Computed values

With PBEsol, we obtain for SiC: 4H-SiC with 4 C added and 1 Si removed, in charge state −2, structure 6bf334 an energy difference ΔE with respect to the starting configuration of -8.33 eV.
Calculations on Pb2Cd(BO3)2 in R-3 with vdW-DF3-opt2 yield a net magnetic moment μ of 0.00 μ_B/atom.